First-principles data

* KRaGdWO6 (F-43m, #216), oxygen diffusing interstitially, ion charge: -2, path: the easiest that leads in all three directions: r2SCAN on a learned potential's paths migration barrier in all three directions 1.26 eV
* titanite-type CaGe2O5 (C2/c), Ca migration by the vacancy mechanism, charge: 2, path: the easiest that leads in all three directions: r2SCAN on a learned potential's paths migration barrier in all three directions 3.63 eV
* Ba2WO3F4 (Cc, #9), V(F) migration, ion charge: -1, path: the easiest that leads in all three directions: r2SCAN on a learned potential's paths migration barrier in all three directions 0.86 eV
* Cu4SnP10 (R3m, #160), V(Cu) migration, ion charge: 1, path: the easiest that leads in all three directions: r2SCAN on a learned potential's paths migration barrier in all three directions 2.40 eV
* ilmenite-type zinc metasilicate (R-3, #148), V(Zn) migration, ion charge: 2, path: the easiest that leads in all three directions: r2SCAN on a learned potential's paths migration barrier in all three directions 0.40 eV
* HfZr3O8 (I-42m), O migration by the vacancy mechanism, charge: -2, path: the easiest that leads in all three directions: r2SCAN on a learned potential's paths migration barrier in all three directions 0.56 eV
* MoB (I41/amd), B migration by the vacancy mechanism, path: the easiest that leads in all three directions: r2SCAN on a learned potential's paths migration barrier in all three directions 4.66 eV
* InRuO4 (P21/c), In migration by the vacancy mechanism, charge: 3, path: the easiest that leads in all three directions: r2SCAN on a learned potential's paths migration barrier in all three directions 4.01 eV
* WRu7 (P-6m2, #187), V(Ru) migration, path: the easiest that leads in all three directions: r2SCAN on a learned potential's paths migration barrier in all three directions 2.19 eV
* lanthanum tritelluride (LaTe3) (Cmcm, #63), V(La) migration, path: the easiest that leads in all three directions: r2SCAN+rVV10 on a learned potential's paths migration barrier in all three directions 5.13 eV
* Ca3Ni8Cu (R-3m, #166), nickel diffusing interstitially, path: the easiest that leads in all three directions: r2SCAN on a learned potential's paths migration barrier in all three directions 0.56 eV
* δ-Pd2Al3 (P-3m1), Al migration by the interstitial mechanism, path: the easiest that leads in all three directions: r2SCAN on a learned potential's paths migration barrier in all three directions 1.07 eV
* L12 FeNi3 (Pm-3m, #221), nickel diffusing interstitially, path: the easiest that leads in all three directions: r2SCAN on a learned potential's paths migration barrier in all three directions 0.31 eV
* Y4MgRh3O12 (P-1, #2), V(O) migration, path: the easiest that leads in all three directions: r2SCAN on a learned potential's paths migration barrier in all three directions 1.42 eV
* Ba4HfTi3O12 (I4mm, #107), V(O) migration, ion charge: -2, path: the easiest that leads in all three directions: r2SCAN on a learned potential's paths migration barrier in all three directions 0.64 eV
* Zr2InN MAX phase, nitrogen diffusing interstitially, path: the easiest that leads in all three directions: r2SCAN on a learned potential's paths migration barrier in all three directions 2.63 eV
* Ba12RhPd5 (C2/m, #12), V(Ba) migration, path: the easiest that leads in all three directions: r2SCAN+rVV10 on a learned potential's paths migration barrier in all three directions 0.85 eV
* ordered Mg0.125Zn0.875O (P3m1, #156), magnesium diffusing interstitially, ion charge: 2, path: the easiest that leads in all three directions: r2SCAN on a learned potential's paths migration barrier in all three directions 1.29 eV
* tantalum nitride (TaN) (P-62m, #189), V(N) migration, path: the easiest that leads in all three directions: r2SCAN on a learned potential's paths migration barrier in all three directions 4.02 eV
* MnPt (P4/mmm), Mn migration by the vacancy mechanism, path: the easiest that leads in all three directions: r2SCAN on a learned potential's paths migration barrier in all three directions 3.63 eV
* defect chalcopyrite zinc indium telluride, V(Zn) migration, ion charge: 2, path: the easiest that leads in all three directions: r2SCAN+rVV10 on a learned potential's paths migration barrier in all three directions 1.62 eV
* lead zirconate (PbZrO3) (Amm2, #38), V(O) migration, ion charge: -2, path: the easiest that leads in all three directions: r2SCAN on a learned potential's paths migration barrier in all three directions 0.52 eV
* AgCd2GaS4 (Pmn21), Ag migration by the vacancy mechanism, charge: 1, path: the easiest that leads in all three directions: r2SCAN on a learned potential's paths migration barrier in all three directions 1.80 eV
* orthorhombic calcium titanate (Pnma, #62), V(O) migration, ion charge: -2, path: the easiest that leads in all three directions: r2SCAN on a learned potential's paths migration barrier in all three directions 0.42 eV
* BaSn5 (P6/mmm, #191), V(Sn) migration, path: the easiest that leads in all three directions: r2SCAN on a learned potential's paths migration barrier in all three directions 1.09 eV
* black dioptase (CuSiO3) (R-3), Cu migration by the vacancy mechanism, charge: 2, path: the easiest that leads in all three directions: r2SCAN on a learned potential's paths migration barrier in all three directions 1.70 eV
* BaPdAs (P-6m2), Ba migration by the vacancy mechanism, path: the easiest that leads in all three directions: r2SCAN+rVV10 on a learned potential's paths migration barrier in all three directions 3.44 eV
* MgRhF6 (R-3, #148), V(F) migration, ion charge: -1, path: the easiest that leads in all three directions: r2SCAN on a learned potential's paths migration barrier in all three directions 1.00 eV
* Sr2Bi2O5 (Pnma, #62), V(Sr) migration, ion charge: 2, path: the easiest that leads in all three directions: r2SCAN on a learned potential's paths migration barrier in all three directions 5.40 eV
* lead selenite (PbSeO3) (P21/m, #11), V(Pb) migration, ion charge: 2, path: the easiest that leads in all three directions: r2SCAN on a learned potential's paths migration barrier in all three directions 2.59 eV
* Lu6Ge4O17 (P2/c, #13), V(Lu) migration, ion charge: 3, path: the easiest that leads in all three directions: r2SCAN on a learned potential's paths migration barrier in all three directions 1.88 eV
* wolframite-type nickel molybdate, V(O) migration, ion charge: -2, path: the easiest that leads in all three directions: r2SCAN+U on a learned potential's paths migration barrier in all three directions 2.45 eV